First-principles data

With PET-OMat-S (machine-learned potential), we obtain for Ti4TaAl5 in P2/m a wavenumber of the lowest-lying optical phonon at the Brillouin zone centre (negative if imaginary) of 86.13 1/cm.

Calculations on Fe₄Co₃ in I4/mmm, #139 with PBEsol yield a wavenumber of the lowest-lying optical phonon at the Brillouin zone centre (negative if imaginary) of 131.0 1/cm.

Calculations on TlPtAsO6 in P312 with SevenNet-l3i5 (machine-learned potential) yield a wavenumber of the lowest-lying optical phonon at the Brillouin zone centre (negative if imaginary) of 97.01 1/cm.

Calculations on LaTiPt₂Zn in I-4m2, #119 with PBEsol yield a wavenumber of the lowest-lying optical phonon at the Brillouin zone centre (negative if imaginary) of 79.19 1/cm.

With r2SCAN, we obtain for CoPd₄Ni₃ in P3m1, #156 a wavenumber of the lowest-lying optical phonon at the Brillouin zone centre (negative if imaginary) of 38.57 1/cm.

Calculations on MnCoPtGa in F-43m with PET-OMat-S (machine-learned potential) yield a wavenumber of the lowest-lying optical phonon at the Brillouin zone centre (negative if imaginary) of 157.9 1/cm.

Calculations on LaYAgZn in F-43m with MACE-MPA-0 (machine-learned potential) yield a wavenumber of the lowest-lying optical phonon at the Brillouin zone centre (negative if imaginary) of 66.68 1/cm.

With PET-MAD-S 1.6 (machine-learned potential), we obtain for Mg₆RhAg₂ in P-3m1, #164 a wavenumber of the lowest-lying optical phonon at the Brillouin zone centre (negative if imaginary) of 62.75 1/cm.

Calculations on Rb₂PdI₆ in I4/m, #87 with PBEsol (remark: doubtful: it relaxed to a cell whose proportions differ from the given one's by over 8%) yield a wavenumber of the lowest-lying optical phonon at the Brillouin zone centre (negative if imaginary) of 34.01 1/cm.

Calculations on Mg₆AuZn in I4/mmm, #139 with PBEsol yield a wavenumber of the lowest-lying optical phonon at the Brillouin zone centre (negative if imaginary) of 52.60 1/cm.

With PET-OMat-S (machine-learned potential), we obtain for Hf4GeSi in I422 a wavenumber of the lowest-lying optical phonon at the Brillouin zone centre (negative if imaginary) of 96.33 1/cm.

Calculations on TiCo₂Al₂ in I4mm, #107 with PET-OMat-S (machine-learned potential) yield a wavenumber of the lowest-lying optical phonon at the Brillouin zone centre (negative if imaginary) of 154.1 1/cm.